formula	space group	case	functional	remark	result
GaB₃As₄	Pmm2	-	DFT (PBEsol)	-	Voigt–Reuss–Hill shear modulus 90.05 GPa; Hill-averaged Young's modulus 214.8 GPa; Poisson's ratio (Hill) 0.193; Vickers hardness (empirical model) 13.60 GPa; longitudinal sound velocity vl (polycrystalline) 6.666 km s⁻¹
Al₄CuW	Cmme	-	EAM (force field)	doubtful: it relaxed to a cell whose proportions differ from the given one's by over 8%	Voigt–Reuss–Hill shear modulus 13.19 GPa; Hill-averaged Young's modulus 37.57 GPa; Poisson's ratio (Hill) 0.425; longitudinal sound velocity vl (polycrystalline) 4.284 km s⁻¹; transverse acoustic velocity vT in polycrystalline form 1.550 km s⁻¹; θD from elastic constants 200.3 K
Hf2GeSiO8	I-4	-	DFT (PBEsol)	-	Voigt–Reuss–Hill shear modulus 104.0 GPa; Hill-averaged Young's modulus 273.5 GPa; elastic constant C11 442.6 GPa; elastic constant C12 196.3 GPa; elastic constant C13 150.2 GPa
Li2FeCoP2	P-4m2	-	PET-OMat-S (machine-learned potential)	-	Voigt–Reuss–Hill shear modulus 51.75 GPa; Hill-averaged Young's modulus 128.2 GPa; elastic constant C11 191.1 GPa; elastic constant C12 48.74 GPa; elastic constant C13 40.74 GPa; elastic constant C33 115.6 GPa
InSbSeTe₂	R3m	-	PET-OMat-S+D3(BJ) (machine-learned potential)	-	Voigt–Reuss–Hill shear modulus 11.80 GPa; Hill-averaged Young's modulus 31.66 GPa; elastic constant C11 65.43 GPa; elastic constant C12 29.70 GPa; elastic constant C13 24.08 GPa; elastic constant C33 33.57 GPa
SnSi₇	Pm	using the GeSi₇ cell parameters	DFT (PBE)	-	Voigt–Reuss–Hill shear modulus 51.67 GPa; Hill-averaged Young's modulus 132.3 GPa
AlGa₂As₃	R3	-	PET-OMat-S (machine-learned potential)	-	Voigt–Reuss–Hill shear modulus 38.81 GPa; Hill-averaged Young's modulus 96.23 GPa; elastic constant C11 117.8 GPa; elastic constant C12 40.98 GPa; elastic constant C13 25.24 GPa; elastic constant C33 136.1 GPa
HfSi₂C₃	I4̄m2	-	PET-OMat-S (machine-learned potential)	-	Voigt–Reuss–Hill shear modulus 50.14 GPa; Hill-averaged Young's modulus 137.6 GPa; elastic constant C11 365.8 GPa; elastic constant C12 42.07 GPa; elastic constant C13 123.3 GPa; elastic constant C33 308.1 GPa